DFT-r2SCAN predicts that Zr at the Σ13 (431)[-111] symmetric tilt grain boundary in fcc Cu (most stable site, one solute atom per 0.98 nm²) has a shortest Zr-Cu distance from the solute of 2.65 Å, a Bader charge of the Zr solute of 1.61 e and a Voronoi volume of the Zr solute of 15.2 Å³.